DFT results

| formula | system | theory | remark | result |
|---|---|---|---|---|
| GaMe3 adsorbed on hydroxylated monoclinic HfO2(-111), with 2.3 terminal OH and 2.3 bridging OH per nm² | molecularly adsorbed at 0.76 per nm² | r²SCAN+rVV10 | - | length of the shortest adsorbate-to-surface Ga-O bond 2.07 Å; largest Δd(Ga-C) on adsorption 0.043 Å; largest Δd(C-H) on adsorption 0.014 Å |
| GaCl₃ on trimethylsilylated α-cristobalite SiO₂(101) (2.4 OSiMe3 and 2.4 OH per nm²) | molecularly adsorbed at 0.61 per nm² | r²SCAN+rVV10 | distant slab atoms move, so it may depend on the cell's size; one of several forms of this termination | length of the shortest adsorbate-to-surface Ga-O bond 2.02 Å; shortest H···Cl hydrogen-bond distance (surface O-H donor) 2.54 Å; largest Δd(Ga-Cl) on adsorption 0.049 Å |
| GaEt3 adsorbed on β-Si3N4(0001) with 6.0 OH and 6.0 NH per nm² | molecularly adsorbed at 0.67 per nm² | r²SCAN+rVV10 | the surface is metastable, as it has a lower form | length of the shortest adsorbate-to-surface Ga-O bond 2.28 Å; largest Δd(Ga-C) on adsorption 0.016 Å |